Calculated properties

compound  space group  system  theory  remark  result
subsurface Si migration toward the (111) surface of Pt  -  2.1 Si/nm², subsurface (≤ 2.15 Å deep) → surface, most stable site of each  BEEF-vdW + harmonic transition-state theory on rescaled rev-vdW-DF2 geometries and vibrations  not checked against measurements; metastable, as a structure with a displaced host atom lies lower; a lower route may have been missed; a lower minimum on the inner side makes the barrier from there higher; the saddle leads to a state with a displaced host atom  log10 k (k in s⁻¹) at 200 °C 5.7; log10 k (k in s⁻¹) at 300 °C 7.0; log10 k (k in s⁻¹) at 400 °C 7.9
C-type scandium oxide  -  vacancy–fluorine defect pair (V_{Sc}–F_{O}), net charge -2, on the scandium lattice site with 6 Sc–O bonds of 2.12 Å  r2SCAN  such values missed their lab check, which had only other elements  Sc 2p binding energy shift from the defect-free crystal in the initial-state approximation, for one atom 2.5 Å from the defect centre (lower value of 2 site types at this distance) -0.48 eV; Sc 2p BE shift vs. defect-free bulk in the initial-state approximation (single atom 2.5 Å from the defect centre, higher-valued of 2 environments at this distance) -0.30 eV; defect-induced change in the 2p binding energy of one scandium atom 2.9 Å from the center of the defect (initial-state model, relative to the perfect crystal) -0.17 eV; defect-induced change in the 2p binding energy of one scandium atom 3.2 Å from the center of the defect (initial-state model, relative to the perfect crystal) -0.74 eV; defect-induced change in the 2p binding energy of one scandium atom 3.5 Å from the center of the defect (initial-state model, relative to the perfect crystal) -0.75 eV; Sc 2p core-electron binding energy shift ΔCEBE referenced to defect-free bulk (initial-state model, mean of 2 atoms at a distance of 4.1 Å from the defect centre) -0.79 eV
atomic iodine on the Si-terminated (011) surface of MnP-type RhSi (lattice axes b < a < c), precovered with 20.2 Rh atoms per nm²  -  surface cell area 1.58 nm²  optB88-vdW//rev-vdW-DF2  the same calculation in rev-vdW-DF2 missed its lab check on clean surfaces  E_ads (negative if bound) -3.57 eV; ΔE_ads relative to the clean surface (positive = weaker adsorption) -1.03 eV
a free-standing (0001) film of 6 cation layers cut from wurtzite (P63mc) ZnO  -  2×2 cell, with 1 × (O²⁻ added on the positive face and O²⁻ taken off on the negative face) per 36 Å² cell  r2SCAN on r2SCAN+rVV10 geometries  not checked against measurements; unsure, as the film's gap is nearly or fully closed in r2SCAN+rVV10; the bare film is only metastable  ΔE per added surface charge pair vs. the bare slab (ΔE < 0 is favorable) -1.183 eV
3C-silicon carbide  -  boron–boron defect pair (B_{Si}–B_{C}), 3C, q = +1, S = 1/2, approx. Cs point group  DD-PBE0 on HSE06 geometries  probably depends on the cell's size  total boron spin population 0.25 electrons; total carbon spin population 0.59 electrons; total silicon spin population 0.16 electrons
cubic yttrium oxide  -  vacancy–hafnium defect pair (V_{Y}–Hf_{Y}), charge -1, spin 1/2, on the Y site with 6 O at a mean 2.28 Å and the Y site with 6 O at a mean 2.28 Å, about C1 symmetry, nucleus: Y with 6 O at 2.21 to 2.37 Å, 2.28 Å from the atom with the most spin  HSE06  this charge is never the stable one; the isotropic part lacks core polarization  A_iso(⁸⁹Y) 7.61 MHz; ⁸⁹Y dipolar hyperfine coupling constant T (A∥ = A_iso + 2T) -0.16 MHz
Ru in place of Si at the coincidence-lattice heterointerface of C54 TiSi2(001) and body-centred cubic Ta(110)  -  area per solute atom 1.18 nm², surface unit cell ratio 6:15, rotation angle 10.7°, Ta strain 1.6% and 0.2%, axis convention a < b < c  PBEsol  the same calculation in r2SCAN missed its lab check; an idealized interface, with no sites tried inside the Ta; the conductor would break within itself first  change in ideal work of separation per segregant atom, Rice-Wang thermodynamic model, segregant on the Ta fracture surface (negative if embrittling) 1.51 eV
ZrSiO4  I41/amd  N on O's site next to P on Si's site, charge +1, spin 1/2, about Cs symmetry, nucleus: Si with 4 O at 1.62 to 1.63 Å, 3.55 Å from the atom with the most spin, mean of 2 alike  HSE06  the isotropic part lacks core polarization  ²⁹Si a_iso 0.84 MHz; b(²⁹Si) (A∥ = a + 2b) -0.34 MHz
(001)-oriented anatase TiO2 after surface hydroxylation (4.7 × 10¹⁴ terminal OH groups/cm²)  -  surface Ti atom (bonded to 4 O, and to 2 F of the adsorbate; 1.7 Å below the adsorbate-free surface's top heavy atom) beside reacted NF3 (split into NO (with O from the slab, with no bond to the surface) and 3 × F (on Ti)), surface coverage 0.78 nm⁻²  HSE06 ΔSCF on r2SCAN+rVV10 geometries  its lab check passed, but had no case like this; the real surface's full reconstruction is left out; its calibration, in a metal, may not carry over; other products may be lower; less sure, as electrons probably drifted into a level that the hole pulls down; less sure for a transition metal in a compound  Ti 2p3/2 core ionization energy (relative to the vacuum level of the surface with no adsorbate, calibrated using one experimental peak) 464.37 eV
chlorine interfacial diffusion at the coincidence-lattice interface of Mo(110) against Ru(0001)  -  surface cell ratio 15:16, misorientation 24.7°, Ru strain ε1 = 3%, ε2 = 0.9%  RPBE  the same calculation in r2SCAN missed its lab check; an idealized interface  Q ∥ [-111] (incl. any defect formation) 2.93 eV; Q ∥ [1-12] (incl. any defect formation) 2.93 eV; activation energy in the easiest direction minus the bulk value -0.06 eV; effective boundary activation energy with segregation, Q_gb + E_seg, minus the bulk activation energy (lowest-Q direction) -1.25 eV
first intermediate formed when aqueous HF cleaves the Si-N bond of the silicon nitride model cluster SiF3-NHSiH3  -  4 further explicit waters, etchant at 1 mol/L, associative path; at this point: adduct  ωB97M-V/SMD//B3LYP-D4  -  Wiberg bond index of the Si–N bond to the leaving group 0.75; IAO charge on the central Si atom 2.00 e; IAO atomic charge on the departing N atom -1.19 e
rock-salt magnesium oxide  -  lead at the magnesium position (Pb_{Mg}), overall spin moment 0 μB when the defect charge is +2, 1 μB when it is +1  DD-r2SCAN  such values missed their lab check  E_em^vert (e⁻ capture, initial q = +2) 2.87 eV; vertical defect-to-conduction-band transition energy, initial charge +1 6.04 eV; classical (Franck-Condon) emission energy for radiative hole capture at charge +1 2.58 eV; vertical excitation energy from the VBM to the defect level, initial charge state +2 5.75 eV